Simulation summary

Ga2CuHf6 (space group P-62m, #189) / hybrid DFT (HSE06) / calculated band gap 0.00 eV
SnPb2STe2 (space group C2/c) / DFT (r2SCAN) / calculated band gap 0.33 eV
NbNaI5Cl (space group P1, #1) / GW (G0W0@r2SCAN) / calculated band gap 1.53 eV
Si2C3 (space group Imm2, #44) / hybrid DFT (HSE06) / calculated band gap 0.00 eV
Sn2LiCl5 (space group P1, #1) / hybrid DFT (HSE06) / calculated band gap 3.27 eV
CrNa2O4 (space group R-3, #148), +1% biaxial strain in the (0001) plane / rVV10 / calculated band gap 2.91 eV
InZr3N (space group Pm-3m, #221), -3% uniaxial strain along [001] / AM05 / calculated band gap 0.00 eV
VRe (space group P21/m), +4.5% shear strain between [010] and [100] / hybrid DFT (HSE06) / calculated band gap 0.00 eV
NiIr2Mo3 (space group P-6m2, #187) / DFT (PBEsol) / calculated band gap 0.00 eV
AlHg2CuSe4 (space group Cm, #8), +2% uniaxial strain along [001] / SG4 / calculated band gap 0.00 eV
Cu2CdGeS2Te2 (space group Fmm2), -0.75% uniaxial strain along [001] / DFT (r2SCAN) / calculated band gap 0.24 eV
Sn2Fe2Ca2C (space group C2/m, #12), on the lattice of Ca2Fe2Ge2C / DFT (r2SCAN) / calculated band gap 0.00 eV